Computed values

alpha-phase Al₂O₃ with a clean exposed (1-102) plane, ordered monolayer of the sulfonic acid C6H6O3S (R-SO3H → RSO3* + H*, R = phenyl, H* on a surface anion), 4.11 molecules/nm², 2 per cell; r²SCAN+rVV10 on rev-vdW-DF2 geometries (remark: this kind of calculation missed its lab check; such changes were mostly too negative); change in work function on coating (the step in the vacuum level, with no band bending): -1.86 eV
uncoated rutile-phase SnO₂(110), ordered monolayer of the carboxylic acid C3H6O2 (R-COOH → RCOO* + H*, R = ethyl, H* on a surface anion), 3.11 molecules/nm², 2 per cell; BEEF-vdW on rev-vdW-DF2 geometries (remark: this kind of calculation missed its lab check; sensitive to the slab's thickness; such changes were mostly too negative); change in work function on coating (the step in the vacuum level, with no band bending): -1.87 eV
bare (110)-oriented NiAl surface, ordered monolayer of the carboxylic acid C11H5F17O2 (R-COOH → RCOO* + ½ H2, R = 1H,1H,2H,2H-perfluorodecyl), 2.47 molecules/nm², 2 per cell; BEEF-vdW on rev-vdW-DF2 geometries (remark: this kind of calculation missed its lab check; such changes were mostly too negative); change in work function on coating: -0.18 eV
clean tantalum (110) surface, ordered monolayer of the alcohol C18H38O (R-OH → RO* + ½ H2, R = octadecyl), 4.35 molecules/nm², 1 per cell; rev-vdW-DF2 (remark: this kind of calculation missed its lab check; such changes were mostly too negative); change in work function on coating: -2.39 eV
clean hexagonal La₂O₃(0001) slab, ordered monolayer of the phosphonic acid C8H19O3P (R-PO(OH)2 → RPO3H* + H*, R = octyl, H* on a surface anion), 2.99 molecules/nm², 2 per cell; r²SCAN+rVV10 on rev-vdW-DF2 geometries (remark: this kind of calculation missed its lab check; such changes were mostly too negative; protons moved, so the layer isn't quite the equation's product; includes a rearrangement of the surface); change in work function on coating (the step in the vacuum level, with no band bending): -0.35 eV
bare θ-TaN(0001), ending in Ta, ordered monolayer of the amine C4H11N (R-NH2 → RNH2*, R = butyl), 4.48 molecules per nm², 1 per cell; rev-vdW-DF2 (remark: this kind of calculation missed its lab check; such changes were mostly too negative); change in work function on coating: -2.78 eV
bare (110)-oriented RuAl surface, ordered monolayer of the carboxylic acid C7HF5O2 (R-COOH → RCOO* + ½ H2, R = pentafluorophenyl), 2.66 molecules/nm², 1 per cell; rev-vdW-DF2 (remark: this kind of calculation missed its lab check; r2SCAN+rVV10's magnetism here may be an artefact; such changes were mostly too negative); change in work function on coating: 0.26 eV
clean tungsten (110) surface, ordered monolayer of the carboxylic acid C7H5F9O2 (R-COOH → RCOO* + ½ H2, R = 1H,1H,2H,2H-perfluorohexyl), 2.36 molecules/nm², 1 per cell; r²SCAN+rVV10 on rev-vdW-DF2 geometries (remark: this kind of calculation missed its lab check; such changes were mostly too negative; a carboxylate has bent over, and binds through its carbon too); change in work function on coating: 0.17 eV
clean palladium (111) surface, ordered monolayer of the thiol C8H18S (R-SH → RS* + ½ H2, R = octyl), 3.81 molecules/nm², 1 per cell; optB88-vdW on rev-vdW-DF2 geometries (remark: this kind of calculation missed its lab check; r2SCAN+rVV10's magnetism here may be an artefact; such changes were mostly too negative; noisy by about 0.05 eV); change in work function on coating: -1.59 eV
bare tetragonal SrTiO3(001), TiO2-ended, ordered monolayer of the amine C6H7N (R-NH2 → RNH2*, R = phenyl), 3.3 molecules/nm², 1 per cell; optB88-vdW on rev-vdW-DF2 geometries (remark: this kind of calculation missed its lab check; such changes were mostly too negative); change in work function on coating (the step in the vacuum level, with no band bending): -1.48 eV
bare wurtzite ZnO(10-10), ordered monolayer of the sulfonic acid C6H6O3S (R-SO3H → RSO3* + H*, R = phenyl, H* on a surface anion), 2.98 molecules per nm², 1 per cell; BEEF-vdW on rev-vdW-DF2 geometries (remark: this kind of calculation missed its lab check; such changes were mostly too negative); change in work function on coating (the step in the vacuum level, with no band bending): -0.63 eV
clean ruthenium (0001) surface, ordered monolayer of the sulfonic acid C6H6O3S (R-SO3H → RSO3* + ½ H2, R = phenyl), 3.97 molecules/nm², 2 per cell; rev-vdW-DF2 (remark: this kind of calculation missed its lab check; such changes were mostly too negative); change in work function on coating: -2.90 eV
bare (100)-oriented ZrN surface, ordered monolayer of the phosphonic acid C4H11O3P (R-PO(OH)2 → RPO3H* + ½ H2, R = butyl), 4.77 molecules/nm², 1 per cell; r²SCAN+rVV10 on rev-vdW-DF2 geometries (remark: this kind of calculation missed its lab check; such changes were mostly too negative); change in work function on coating: 0.32 eV
bare Cu(100), ordered monolayer of the carboxylic acid C7H5F9O2 (R-COOH → RCOO* + ½ H2, R = 1H,1H,2H,2H-perfluorohexyl), 2.25 molecules per nm², 1 per cell; optB88-vdW on rev-vdW-DF2 geometries (remark: this kind of calculation missed its lab check; such changes were mostly too negative; noisy by about 0.05 eV); change in work function on coating: 0.03 eV
bare Ir(111), ordered monolayer of the thiol C6H5F9S (R-SH → RS* + ½ H2, R = 1H,1H,2H,2H-perfluorohexyl), 2.24 molecules per nm², 1 per cell; r²SCAN+rVV10 on rev-vdW-DF2 geometries (remark: this kind of calculation missed its lab check; such changes were mostly too negative); change in work function on coating: -0.46 eV
clean platinum (111) surface, ordered monolayer of the amine C10H6F17N (R-NH2 → RNH2*, R = 1H,1H,2H,2H-perfluorodecyl), 2.5 molecules/nm², 1 per cell; BEEF-vdW on rev-vdW-DF2 geometries (remark: this kind of calculation missed its lab check; such changes were mostly too negative); change in work function on coating: -1.35 eV
clean nickel (111) surface, ordered monolayer of the thiol C12H10S (R-SH → RS* + ½ H2, R = biphenyl-4-yl), 3.85 molecules/nm², 2 per cell; r²SCAN+rVV10 on rev-vdW-DF2 geometries (remark: this kind of calculation missed its lab check; such changes were mostly too negative); change in work function on coating: -1.38 eV
clean silver (111) surface, ordered monolayer of the thiol C11H24OS (R-SH → RS* + ½ H2, R = 11-hydroxyundecyl), 5.56 molecules/nm², 2 per cell; BEEF-vdW on rev-vdW-DF2 geometries (remark: this kind of calculation missed its lab check; without the metal adatoms that real thiolates bind; such changes were mostly too negative); change in work function on coating: 0.64 eV
uncoated rutile-phase GeO₂(110), ordered monolayer of C6H6O (R-OH → RO* + H*, R = phenyl, H* on a surface anion), 4.2 molecules/nm², 3 per cell; r²SCAN+rVV10 on rev-vdW-DF2 geometries (remark: this kind of calculation missed its lab check; sensitive to the slab's thickness; such changes were mostly too negative; protons moved, so the layer isn't quite the equation's product); change in work function on coating (the step in the vacuum level, with no band bending): -1.61 eV
4H-SiC(0001), with one OH on each top Si atom, ordered monolayer of the aminosilane C15H33NSi (O-H* + R-SiMe2(NMe2) → O-SiMe2R* + HNMe2, R = undec-10-enyl), 2.44 molecules/nm², 1 per cell; BEEF-vdW on rev-vdW-DF2 geometries (remark: this kind of calculation missed its lab check; on the hexagonally stacked one of this polytype's two terraces; such changes were mostly too negative; the uncoated slab has two close forms, which differ in work function); change in work function on coating (the step in the vacuum level, with no band bending): 0.01 eV
clean rhodium (111) surface, ordered monolayer of the carboxylic acid C11H5F17O2 (R-COOH → RCOO* + ½ H2, R = 1H,1H,2H,2H-perfluorodecyl), 3.22 molecules/nm², 2 per cell; rev-vdW-DF2 (remark: this kind of calculation missed its lab check; such changes were mostly too negative); change in work function on coating: 0.45 eV
bare TiN(100), ordered monolayer of the carboxylic acid C19H38O2 (R-COOH → RCOO* + ½ H2, R = octadecyl), 4.48 molecules per nm², 2 per cell; BEEF-vdW on rev-vdW-DF2 geometries (remark: this kind of calculation missed its lab check; such changes were mostly too negative); change in work function on coating: 0.22 eV
H-terminated diamond(111), with one H on each top C atom, ordered monolayer of the alkene C6H12 (C-H* + R-CH=CH2 → C-CH2CH2R*, R = butyl), 5.21 molecules/nm², 2 per cell; rev-vdW-DF2 (remark: this kind of calculation missed its lab check; such changes were mostly too negative); change in work function on coating (the step in the vacuum level, with no band bending): -0.46 eV
bare CoSi2(111), ending in a Si-Co-Si trilayer, ordered monolayer of the amine C12H27N (R-NH2 → RNH2*, R = dodecyl), 3.28 molecules/nm², 2 per cell; BEEF-vdW on rev-vdW-DF2 geometries (remark: this kind of calculation missed its lab check; such changes were mostly too negative); change in work function on coating: -2.81 eV